{"formula": "amorphous Ga-Zn mixed oxide with a molar Ga-to-Zn ratio of 1:1", "case": "Ga atom (bonded to 5 O at 1.81 to 2.02 Å), quenched structure 3, no defects", "xc": "HSE06 on r²SCAN geometries", "remark": "such values missed their lab check; a learned potential made the glass", "quadrupole coupling C_Q of ⁷¹Ga [MHz]": -16.6}
{"formula": "monoclinic gallium oxide", "case": "Ca_Ga-Al_Ga associate, charge +1, spin 1, on the Ga site with 6 O at a mean 2.00 Å and the Ga site with 6 O at a mean 2.00 Å, about C1 symmetry, nucleus: Al with 6 O at 1.88 to 1.96 Å, part of the defect, 5.24 Å from the atom with the most spin", "xc": "DD-PBE0 on HSE06 geometries", "remark": "the isotropic part lacks core polarization", "isotropic ²⁷Al hyperfine coupling a [MHz]": -8.32, "axial ²⁷Al hyperfine coupling b (A∥ = a + 2b) [MHz]": 0.64}
{"formula": "hafnium silicate (HfSiO4)", "sg": "I41/amd, No. 141", "case": "Si_Hf-B_Si associate, charge 0, spin 1/2, about C1 symmetry, nucleus: Hf with 8 O at 2.00 to 2.49 Å, 2.49 Å from the atom with the most spin", "xc": "HSE06", "remark": "a lower, rearranged state exists; the isotropic part lacks core polarization", "principal ¹⁷⁷Hf hyperfine value (smallest in size) [MHz]": -11.6, "principal ¹⁷⁷Hf hyperfine value (middle in size) [MHz]": -12.2, "principal ¹⁷⁷Hf hyperfine value (largest in size) [MHz]": -13.6}
{"formula": "nickel monosilicide (NiSi)", "sg": "Pnma, No. 62", "case": "off-center substitutional C on the Ni site, MnP-type structure, 96-site supercell", "xc": "r2SCAN", "Bader charge of C [e]": -2.54, "shortest C-Si distance [Å]": 1.89, "displacement of C off the lattice site [Å]": 0.91, "coordination number of C": 5, "relaxation volume [Å³]": 1.5, "lowest principal value of the elastic dipole tensor [eV]": -6.4}